HfZr₅Ga₂O₂ in Amm2
functional: HSE06
formation energy: -1.43 eV atom⁻¹

Sc₄ZnC₂Bi in P-6m2
functional: MACE-MPA-0 (machine-learned potential)
bulk elastic modulus: 74 GPa

RbAlSbH in R3m, neutral H vacancy, 32-atom cell, from the pure elements
functional: HSE06
remark: doubtful: it includes the strain energy of another functional's geometry
ΔE_f: 1.12 eV

HgGa₄P₄Se(11-20) in R3m, 5.8 Å thick film
functional: r2SCAN
E_vac − E_CBM: 4.80 eV

TlCrVI₆ in P312
functional: HISS
calculated E_g: 1.80 eV

Hg₃Se₂Te in Cc
functional: r2SCAN
calculated E_gap (HOMO-LUMO): 0.026 eV

Sr₂Pd₂Ga in Fdd2
functional: HSE06
calculated E_g: 0.00 eV

Pt₄Cu₅Al(100) in P-1, 8.4 Å thick film
functional: WC
remark: doubtful: it includes the strain energy of another functional's geometry
surface energy γ: 2.03 J m-2

TaTe₂Se₂ in Pma2
functional: MACE-MPA-0 (machine-learned potential)
G_H: 24.42 GPa
Young's modulus (Voigt–Reuss–Hill average): 59.55 GPa
frequency of the highest optical mode at Γ in the computed cell: 190.3 cm^-1
enthalpy of mixing ΔH_mix from the P4/mcc end members TaTe₄ and TaSe₄: 13.06 meV atom⁻¹
Poisson's ratio (Hill): 0.219
longitudinal sound velocity v_l (polycrystalline): 3.018 km/s

InGeGaTe₃ in P3m1
functional: LDA
density of states within about 0.4 eV of the Fermi energy: 0.395 states/eV per atom

1T-HfS2 in P-3m1, sheet, 1 layer
functional: PBE0@PBE
E_vac − E_VBM: 7.29 eV

β-Ti₃Au, Ni substitutional on Au (NiAu), x_Ni = 12.5%
functional: TASK
density of states within about 0.4 eV of the Fermi energy: 0.935 states/eV per atom

Hf₂ZrSiC₄ in P3m1, Al substitutional on Si (AlSi), substitution level 1/4
functional: r2SCAN
substitution energy E_sub: 0.29 eV

Ni₃Ag₇Cu₂Sn₄ in Pm, Pt substitutional on Cu (PtCu) (next to 4 Ag, 4 Ni and 4 Sn), substitution level 1/4
functional: PBEsol
density of states within about 0.4 eV of the Fermi energy: 0.435 states/eV per atom

InSiTe₃ in P-31m
functional: rVV10
calculated E_gap (HOMO-LUMO): 0.128 eV

Ti₆AlGaC in F-43m
functional: rev-vdW-DF2
remark: doubtful: it includes the strain energy of another functional's geometry
formation energy: -0.45 eV atom⁻¹

tetragonal barium yttrium tantalate
functional: HSE06
volume: 15.0 Å^3/atom

Ta₂CrMn₈Al in P3m1, neutral Ta-site vacancy (VTa) (next to 3 Al, 12 Mn and 1 Ta), 36 atoms per supercell
functional: PBEsol+DMFT
maximum long-time d-shell magnetic moment in the paramagnetic phase: 2.501 Bohr magnetons
maximum short-time (τ = 0) d-shell moment: 3.127 Bohr magnetons

UCuGa(11-20) in P6₃/mmc, 9.1 Å thick film
functional: PBEsol
magnetic moment: 0.86 μ_B/atom

zinc blende aluminium phosphide in F-43m, Te substitutional on Al (TeAl), x_Te = 3.7%
functional: r2SCAN
lattice parameter a: 5.504 Å
mean dopant-site bond length (CN = 4): 2.673 Å
atomic volume change ΔΩ/Ω_0: 1.374 %

Mg2ZrTi in P4mm, (110) surface, 10.5 Å film
functional: HSE06
density of states within about 0.2 eV of the Fermi energy: 0.819 states/eV per atom

Nb₂Ir₂GaSb in I-42d
functional: r2SCAN+rVV10
volume: 18.8 Å^3/atom

silver thiogallate (AgGaS₂) in Pmn2₁, (100) slab, 7.8 Å thick film
functional: r2SCAN+rVV10
remark: doubtful: it includes the strain energy of another functional's geometry
surface energy γ: 0.38 J m-2

GdPd₂In(110) in Fm-3m, 7.1 Å thick film
functional: HISS
remark: doubtful: it includes the strain energy of another functional's geometry
surface energy γ: 0.98 J m-2